First-principles data

trigonal Lu3PBi2 [P-3m1, #164] by DFT-r2SCAN → calculated bandgap 0.00 eV
BaSrZrS4 [P21/m] by DFT-HSE06 → calculated bandgap 3.33 eV